Computed values

| Compound | Symmetry | Case | Method | Remark | Result |
|---|---|---|---|---|---|
| Fe$_{3}$YBa$_{2}$O$_{8}$ | P4/mmm | - | r2SCAN+U and HSE06 | - | electronic permittivity 4.88; ionic permittivity 17.9; refractive index 2.21; birefringence 0.050; reflectance below the gap 0.142; electronic polarisability 24.5 Å³ per formula unit |
| β-TaBiO$_{4}$ | - | - | DFT-r2SCAN | - | strongest infrared line 257 cm-1; strongest infrared line's intensity 860 km/mol; total infrared intensity 9886 km/mol; highest polar longitudinal frequency 896 cm-1 |
| Al$_{2}$Mg$_{2}$Se$_{5}$ | P-3m1 | - | r2SCAN+rVV10 and r2SCAN | - | strongest Raman line 74 cm-1; strongest Raman line percent of area 52; strongest Raman line efficiency 1300 ×10⁻⁹ per cm per sr; total Raman efficiency 2500 ×10⁻⁹ per cm per sr; mean electronic permittivity 5.38 |
| RhLaSr$_{3}$O$_{6}$ | R-3c | 600 K | DFT-r2SCAN | - | lattice thermal conductivity within one 100 nm grain (a) 1.5 W/(m K); lattice thermal conductivity within one 100 nm grain (b) 1.5 W/(m K); lattice thermal conductivity within one 100 nm grain (c) 2.3 W/(m K) |
| La$_{2}$Ba$_{2}$O$_{5}$ | Pnma | negative charge carriers (e⁻) | r2SCAN + SOC | - | Seebeck coefficient at 900 K (doping 1e+18 per cm³) -567 μV/K; Seebeck coefficient at 900 K (doping 1e+19 per cm³) -370 μV/K; Seebeck coefficient at 900 K (doping 1e+20 per cm³) -183 μV/K; Seebeck coefficient at 900 K (doping 1e+21 per cm³) -44 μV/K |
| AuCaAs | P6$_{3}$/mmc | negative charge carriers (e⁻) | r2SCAN + SOC | The undoped crystal's own electrons and holes change the coefficient by 10 μV/K or more up to 10²⁰ per cm³ at 300 K, up to 10²⁰ at 600 K and up to 10²⁰ at 900 K, and the second set's often at heavier doping and lower temperature too. Those values, of which some even have their sign reversed, hang on the overlap, and on giving electrons and holes the same relaxation time. r2SCAN can close a real gap | highest power factor over relaxation time (300 K) 6.0 ×10¹⁰ W/(m K² s); highest power factor over relaxation time (600 K) 19 ×10¹⁰ W/(m K² s); highest power factor over relaxation time (900 K) 38 ×10¹⁰ W/(m K² s) |
| SmAlO3 | Pnma | at 600 K | DFT-r2SCAN | - | lattice thermal conductivity within one 100 nm grain (a) 3.8 W/(m K); lattice thermal conductivity within one 100 nm grain (b) 3.5 W/(m K); lattice thermal conductivity within one 100 nm grain (c) 3.9 W/(m K) |
| B20 CoSi | P213 | electrons | r2SCAN + SOC | The undoped crystal's own electrons and holes change the coefficient by 10 μV/K or more up to 10²⁰ per cm³ at 300 K, up to 10²¹ at 600 K and up to 10²¹ at 900 K, and the second set's often at heavier doping and lower temperature too. Those values, of which some even have their sign reversed, hang on the overlap, and on giving electrons and holes the same relaxation time. HSE06 gives these bands no gap | Seebeck coefficient at 900 K (doping 1e+18 per cm³) -33 μV/K; Seebeck coefficient at 900 K (doping 1e+19 per cm³) -33 μV/K; Seebeck coefficient at 900 K (doping 1e+20 per cm³) -38 μV/K; Seebeck coefficient at 900 K (doping 1e+21 per cm³) -73 μV/K |
| La$_{8}$As$_{3}$SeS$_{4}$ | R-3m | - | DFT-r2SCAN | - | resistivity at 300 K 27.0 μΩ cm |
| ordered Ba$_{0.5}$Sr$_{0.5}$ZnF$_{4}$ | I-4 | free holes | HSE06 + SOC | - | highest power factor over relaxation time (300 K) 5.4 ×10¹⁰ W/(m K² s); highest power factor over relaxation time (600 K) 6.9 ×10¹⁰ W/(m K² s); highest power factor over relaxation time (900 K) 6.8 ×10¹⁰ W/(m K² s) |
| CaCs$_{6}$S$_{4}$ | P6$_{3}$mc | 300 K | r2SCAN+rVV10 | - | lattice thermal conductivity 0.47 W/(m K); isotopically pure lattice thermal conductivity 0.47 W/(m K); lattice thermal conductivity in 100 nm grains 0.37 W/(m K); lattice thermal diffusivity 0.46 mm²/s; isochoric heat capacity 1.03 MJ/(m³ K); heat capacity weighted anharmonic linewidth percent of frequency 4.7 |
| sodalite-type Li$_{4}$Be$_{3}$P$_{3}$O$_{12}$Cl | - | negative charge carriers (e⁻) | r2SCAN + SOC | - | Seebeck coefficient at 600 K (doping 1e+18 per cm³) -508 μV/K; Seebeck coefficient at 600 K (doping 1e+19 per cm³) -312 μV/K; Seebeck coefficient at 600 K (doping 1e+20 per cm³) -136 μV/K |